Calculated properties

Co2Ge3, slab cut parallel to the (010) plane, ~10 Å thick, outermost Ge replaced by Al by HSE06 → E_vac − EF 4.54 eV
Sc5Ru4In in P4/mmm, (110) slab, 6.8 Å thick by LDA → average DOS within approximately ±0.2 eV of the Fermi level 1.030 states/eV per atom